Calculated properties

Calculations on an O atom (bonded to 1 Ga and 2 Zn; 3.78 Å from the defect) at an O vacancy (charge +2; the missing O was bonded to 1 Ga and 3 Zn; nearest metals Ga at 2.1 Å, Zn at 2.2 Å, Zn at 2.4 Å, Zn at 3.1 Å and Zn at 3.1 Å) in gallium zinc oxide (amorphous, 1 Ga per 2 Zn) with HSE06 on r2SCAN geometries (remark: such values missed their lab check; a learned potential made the glass; the sign means little, as η is near 1) yield a ¹⁷O quadrupole coupling constant (C_Q) of -4.91 MHz.

With ωB97X-D3(BJ), we obtain for the gas-phase silylation Ir(EtCp)(cod) + SiH4 → Ir(SiH3)(cod) + EtCpH (EtCpH: 1-ethylcyclopentadiene, cod: 1,5-cyclooctadiene) a 298 K reaction entropy at 1 bar of 68.4 J/(mol K) and a reaction zero-point energy change ΔE_ZPE of 2.6 kJ mol⁻¹.

Calculations on F-atom loss on electron ionization of gaseous TeHF (products: TeH⁺ + F + 2 e⁻) with CCSD(T)//ωB97X-D3(BJ) (remark: not checked against measurements) yield a 0 K thermochemical limit for the reaction of 12.41 eV.

With r2SCAN+rVV10, we obtain for the reaction Hf-O + H2O → Hf-OH + H-O of one molecule with one Hf-O bond in glassy HfO2 (one bond chosen as representative, 2.48 Å long, coordination 7 O at the attacked Hf and 3 Hf at the leaving O, angles to the bond at that O 96° and 138°) (remark: a learned potential made the glass; other bonds change too; includes a lasting rearrangement of the glass; the search may have missed a lower form) a ZPE correction to ΔE_rxn (relative to the separated gas molecule and glass) of 0.13 eV.